First-principles data

[DFT-r2SCAN] C15 Pt2Sr: DOS near E_F (about ±0.4 eV) = 0.529 states/eV per atom
[DFT-PBE] Al2SrSi2 (space group P-3m1), gallium atom occupying an aluminum lattice site (Ga_{Al}), 1 in 12: DOS near E_F (about ±0.4 eV) = 0.152 states/eV per atom
[BLYP] TaC (space group P63/mmc): DOS near E_F (about ±0.4 eV) = 0.378 states/eV per atom
[DFT-PBEsol] B1 ZrC, tantalum atom occupying a zirconium lattice site (Ta_{Zr}), 1 in 16: DOS near E_F (about ±0.4 eV) = 0.171 states/eV per atom